Within PBEsol ΔSCF on r2SCAN+rVV10 geometries, an N atom (in C3H12HfN3; bonded to 2 C and Hf) of the adsorbed product of the step N-Hf(NH2)(NEtMe)2* + NH3 → N-Hf(NH2)2(NEtMe)* + HNEtMe (earlier: Hf(NEtMe)4 binds at N-H and loses NEtMe as HNEtMe, then NH3 replaces the grafted group's NEtMe with NH2, releasing HNEtMe) on β-Si3N4 (0001) with surface densities of 6.0 nm⁻² for NH2 and 6.0 nm⁻² for NH (adsorbate coverage of 0.67 per nm²) (remark: its lab check passed, but had no case like this; the product may have lower forms) is found to have a N 1s binding energy (referenced to the vacuum level of the adsorbate-free surface, calibrated to one measured line) of 401.63 eV and a N 1s binding energy shift relative to the substrate peak of 1.07 eV. Within HSE06 ΔSCF on r2SCAN+rVV10 geometries, an N atom (in C6H16N, which has no bond to the surface; bonded to H and 3 C; donating an H bond to O) of reacted NEt3 (turned into C6H16N (with H from the slab, with no bond to the surface)) on amorphous SiO2 surface with OH at an areal density of 4.1 nm⁻² (adsorbate coverage of 0.69 per nm²) (remark: its lab check passed, but had no case like this; one small patch, and a learned potential made the glass; the surface is metastable, as it has a lower form; other products may be lower) is found to have a N 1s binding energy (referenced to the vacuum level of the adsorbate-free surface, calibrated to one measured line) of 407.07 eV.